Compound; Symmetry; System; Method; Remark; Result
perovskite calcium titanium oxide; Pnma; Ca–Ti antisite pair, charge: 0; r2SCAN meta-GGA; -; energy to exchange two nearby atoms 3.48 eV
La2OSeF2(10-17) surface; R-3m; outermost layer F, subsurface O; r2SCAN meta-GGA; -; surface energy 0.6 J/m²
BaCF(111) surface; C2/m; outermost layer F, subsurface Ba; r2SCAN meta-GGA; -; "filled surface states above valence top 0.30 eV; tensile surface stress averaged over directions 0.7 N/m"
SiGe; -; B hopping between interstitial positions, ordered zinc-blende, q=-1; RPA+ on HSE06's orbitals; The program warned of gap_may_close; migration barrier (in all three dimensions) 0.77 eV
CdSiN2(101) surface; I-42d; outermost layer a half layer of N, subsurface Cd, from the bulk band edges; HSE06 hybrid DFT; -; electron affinity 2.4 eV
L21 Ni2MnGa(111) surface; -; outermost layer a half layer of Mn, subsurface Ni; r2SCAN meta-GGA; -; tensile surface stress averaged over directions 1.6 N/m
chi-WCo3; -; dilute limit of Sb doping; r2SCAN meta-GGA; "it replaces W; with a chemical potential of 0.0 eV for the replaced atom"; heat of solution from its element 1.01 eV
zinc metavanadate; Pbcn; native vanadium interstitial; HSE06 hybrid DFT; further charges may be stable; "transition level above valence band (+5/+4) 1.64 eV; transition level below conduction band (+5/+4) 1.86 eV; transition level above valence band (+4/+2) 2.22 eV; transition level below conduction band (+4/+2) 1.29 eV; transition level above valence band (+2/-1) 2.34 eV; transition level below conduction band (+2/-1) 1.16 eV"
Ca2Bi2O5; P21/c; Bi vacancy; r2SCAN with HSE06 band edges; By its imaginary polar vibration the perfect crystal would distort at 0 K, and these numbers are for the undistorted form; "zero phonon line (electron capture at charge -2) 1.83 eV; relaxation energy (electron capture at charge -2) 0.90 eV; mean phonon energy (electron capture at charge -2) 41 meV; lower bound on the Huang Rhys factor (electron capture at charge -2) 21.6; classical barrier to nonradiative capture (electron capture at charge -2) 0.24 eV; emission peak if radiative (electron capture at charge -2) 0.93 eV"
orpiment (diarsenic trisulfide); P21/c; native S interstitial, growth conditions giving the lowest defect formation energy; r2SCAN+rVV10 with HSE06 band edges; -; "formation energy with Fermi level at valence band top (charge +2) -0.09 eV; formation energy with Fermi level at valence band top (charge +1) 0.60 eV; formation energy with Fermi level at valence band top (charge 0) 1.04 eV; formation energy with Fermi level at valence band top (charge -1) 3.77 eV; formation energy with Fermi level at valence band top (charge -2) 5.12 eV"
InGa3O6; Cm; -; r2SCAN meta-GGA; -; "energy above hull 96 meV/atom; cohesive energy 4.73 eV/atom; density 5.97 g/cm³"
YMn2Ge2; I4/mmm; (001) surface, ending in half a plane of Y over Ge and 2 Mn; r2SCAN meta-GGA; -; surface energy 1.2 J/m²